First-principles data

When the (100) surface of CaY2O4 (Fd-3m) is calculated with band alignment in G0W0 (on r²SCAN's bands), the G₀W₀ ionization energy (IE) of the lowest-energy facet is 6.69 eV and the EA (G0W0) is 0.18 eV.
When rhombohedral ordered Ba0.75Sr0.25Zr0.0625Ti0.9375O3 (#160) is calculated with r²SCANh, the formation enthalpy is -3.45 eV per atom.
When Ca7MgSi8Te8O48 (P312) is calculated with r²SCANh, the formation enthalpy is -2.29 eV per atom.
We ran r2SCAN meta-GGA on Tm6CoBi2 (P-62m) and found that its shear modulus is 34 GPa and its elastic modulus is 87 GPa.
When orthorhombic La4Sn5Si2 (#25) is calculated with r2SCAN meta-GGA, the net spin moment is 0.00 μ_B/atom.
We ran r²SCAN+rVV10 on CuPtSbS2 (Cmc21) and found that its net spin moment is 0.00 μ_B/atom.
We ran r²SCAN+rVV10 on orthorhombic Y3Sb2Se (#71) and found that its formation enthalpy is -1.64 eV per atom.
When the (221) surface of Rb2LiMoCl6 (Fm-3m) is calculated with r²SCAN+U+rVV10, the surface energy σ is 0.33 J/m2.